First-principles data

Zr2TiGeO8 (C222), neutral titanium self-interstitial (Ti_i), 48 atoms/cell | mBEEF | total spin magnetic moment of the cell: 2 μB | maximum local spin moment: 0.488 μB
MAX-phase Ta2GaC, manganese replacing tantalum (Mn_Ta), site fraction 1/16 | r²SCAN | substitutional energy: 1.12 eV
Ba2IrZnO6 (Fm-3m), chlorine replacing oxygen (Cl_O), site fraction 1/18 | BEEF-vdW (remark: not the ground state; doubtful) | total spin magnetic moment of the cell: 2.02 μB | maximum local spin moment: 1.462 μB
tetragonal Pb3O4, phosphorus replacing oxygen (P_O) (site 2 of 2), site fraction 1/16 | GGA-PBEsol | total spin magnetic moment of the cell: 0.999 μB | maximum local spin moment: 0.295 μB
Ti2VO6 (Pnnm), (001)-oriented surface, film 12.4 angstroms in thickness | PBEsol+DMFT | largest long-lived d-shell local moment in the paramagnetic state: 0.970 μB | instantaneous d-shell moment (maximum over sites): 1.560 μB
La3AgO6 (P2/m) | HSE06 | calculated HOMO-LUMO gap: 2.528 eV
WGe2 (I4/mmm), platinum replacing tungsten (Pt_W), site fraction 1/9 | BLYP (remark: doubtful: it includes the strain energy of another functional's geometry) | substitutional energy: 0.34 eV
NbMn4P2 (P42/mnm), (001) surface, 7.2 Å film | HISS (remark: doubtful: it includes the strain energy of another functional's geometry) | specific surface energy: 2.67 J/m2
AuSn3Sb (P21/c), (010)-oriented surface, film 8.9 angstroms in thickness | PET-OMat-S (machine-learned potential) | specific surface energy: 0.30 J/m2
Sr2HfPbO6 (P21/c) | vdW-DF-C09 (remark: doubtful: it includes the strain energy of another functional's geometry) | formation energy per atom: -2.82 eV atom⁻¹
GaBP2 (P-4m2), neutral hydrogen interstitial (H_i), 32-atom supercell, elemental reference states | r²SCAN | ΔEf: 1.33 eV
Na5NpO6 (C2/m), magnesium replacing sodium (Mg_Na) (site 3 of 3), site fraction 1/15 | PBEsol+U (remark: doubtful) | calculated maximum bandgap in the neighbourhood of the Fermi energy: 1.331 eV